First-principles data

CuCaSrSe3 (Cmcm, orthorhombic) was studied in r2SCAN+rVV10, where its nearest neighbours (Cu–Se) equals 2.43 Å, its nearest neighbours (Ca–Se) equals 2.87 Å and its nearest neighbours (Sr–Se) equals 3.13 Å.

Within r2SCAN+rVV10, Ba3PN (Pmc21) is found to have a nearest neighbours (Ba–N) of 2.53 Å and a nearest neighbours (Ba–P) of 3.32 Å.

C26H38N2 (P-1, triclinic) was studied in r2SCAN+rVV10, where its nearest neighbours (C–H) equals 1.08 Å, its nearest neighbours (C–C) equals 1.39 Å and its nearest neighbours (C–N) equals 1.46 Å.

Within DFT-r2SCAN, Mg23Sr6 (Fm-3m, cubic) is found to have a nearest neighbours (Mg–Mg) of 3.05 Å and a nearest neighbours (Sr–Mg) of 3.61 Å.

Within DFT-r2SCAN, Rh6SrSb4 (P-6m2, hexagonal) is found to have a nearest neighbours (Rh–Sb) of 2.60 Å and a nearest neighbours (Sr–Sb) of 3.23 Å.

Within r2SCAN+rVV10, Mn3RbSb5 (P6/mmm, hexagonal) is found to have a nearest neighbours (Mn–Sb) of 2.74 Å and a nearest neighbours (Rb–Sb) of 3.90 Å.

Within DFT-r2SCAN, ordered Hf0.5Zr0.5Mn2 (P6_3mc, hexagonal) is found to have a nearest neighbours (Mn–Mn) of 2.53 Å, a nearest neighbours (Hf–Mn) of 3.00 Å and a nearest neighbours (Zr–Mn) of 3.01 Å.

Within DFT-r2SCAN, Al5Pd2Mg (Immm, orthorhombic) is found to have a nearest neighbours (Pd–Al) of 2.45 Å and a nearest neighbours (Mg–Pd) of 2.82 Å.